First-principles data

According to r²SCAN+rVV10, the SrMo2N3 (001) surface [C2/m] has a surface energy of 1.21 J/m². At the PBE level, the L12 TiIr3 (111) surface [Pm-3m] shows a surface energy of 2.50 J/m². At the r2SCAN level, the YMgGeCl (0001) surface [P3m1] (remark: may be polar) shows a surface energy of 0.38 J/m². According to r2SCAN, the LaPt2Sn2 (112) surface [P4/nmm] has a surface energy of 0.97 J/m². At the PBE level, the NaCl-type LaSe (100) surface shows a surface energy of 0.46 J/m². At the r²SCAN+rVV10 level, the Cs2Zn5O6 (001) surface [P-4m2] shows a surface energy of 0.57 J/m². At the r2SCAN level, the (010) surface of La2CuGaSi [Cmcm] shows a surface energy of 0.62 J/m². At the r2SCAN level, the (10-11) surface of TbPtP [P-6m2] shows a surface energy of 1.22 J/m². According to r²SCAN+rVV10, the LiPaN2 (311) surface [Fm-3m] has a surface energy of 0.92 J/m². At the r²SCAN+rVV10 level, the Heusler Pd2TiSn (110) surface [Fm-3m] shows a surface energy of 1.62 J/m². According to PBE, the LaRuGe (001) surface [P4/nmm] has a surface energy of 0.40 J/m². At the r2SCAN level, the HfZrO4 (11-1) surface [P-1] shows a surface energy of 1.21 J/m². According to PBE, the LaAg2 (121) surface [Imma] has a surface energy of 0.74 J/m². According to PBE, the (112) surface of Ca5Au3 [I4/mcm] has a surface energy of 0.59 J/m². At the r2SCAN level, the (0001) surface of PdGe2Te4 [R-3m] shows a surface energy of 0.05 J/m². According to r²SCAN+rVV10, the Ce2ReN3 (103) surface [Immm] (remark: perhaps lowered by a distortion) has a surface energy of 1.94 J/m².